DFT results

We ran r2SCAN+U on Cs2KFeF6 [Fm-3m] and found that its average partial charge on cesium by Bader partitioning is 0.92 e, its average partial charge on potassium by Bader partitioning is 0.89 e, its average partial charge on iron by Bader partitioning is 2.13 e and its average partial charge on fluorine by Bader partitioning is -0.81 e.
When orthorhombic Rb2CaCdSb2 [Ibam] is calculated with r2SCAN+rVV10, the average partial charge on rubidium by Bader partitioning is 0.73 e, the average partial charge on calcium by Bader partitioning is 1.35 e, the average partial charge on cadmium by Bader partitioning is 0.24 e and the average partial charge on antimony by Bader partitioning is -1.53 e.
We ran r2SCAN on rhombohedral Rh2Sn3S3 [R-3] and found that its average partial charge on rhodium by Bader partitioning is -0.24 e, its average partial charge on tin by Bader partitioning is 0.95 e and its average partial charge on sulfur by Bader partitioning is -0.79 e.
When tetragonal La2Pd4SnSi3 [P-4m2] is calculated with r2SCAN, the average partial charge on lanthanum by Bader partitioning is 1.61 e, the average partial charge on palladium by Bader partitioning is -0.93 e, the average partial charge on tin by Bader partitioning is 0.28 e and the average partial charge on silicon by Bader partitioning is 0.07 e.